the gas-phase abstraction Cu(P(CH3)3)Cp + Cl → Cu(P(CH2)(CH3)2)Cp + HCl by ωB97X-D3(BJ) -> C-H distance (reacting bond in the first reactant) 1.10 Å, C-H Mayer bond order (reacting bond in the first reactant) 0.94, Hirshfeld charge on the Cu in the first reactant 0.28 e, Hirshfeld charge on the C at the reaction site in the first reactant -0.17 e
transition state of the gas-phase abstraction Rh(EtCp)(chd) + OH → Rh(cyclo[CH2CHCHCHCHCH])(EtCp) + H2O, doublet path; chd: 1,3-cyclohexadiene by ωB97X-D3(BJ) -> C-H distance (breaking bond) 1.37 Å, C-H Mayer bond order (breaking bond) 0.51, O-H distance (forming bond) 1.23 Å, O-H Mayer bond order (forming bond) 0.45